Calculated properties

Formula; Symmetry; Theory; Result
B4N3P; Imm2; PBE+D3(BJ); conduction-band effective mass 0.34 m_e
Ni6CoFe; R-3m; PBEsol; "mean density of states in a window of roughly ±0.2 eV centred on E_F 1.205 states/eV per atom; spin polarization P close to the Fermi level -64.72 %; largest single-site spin moment (m_max) 2.771 μB"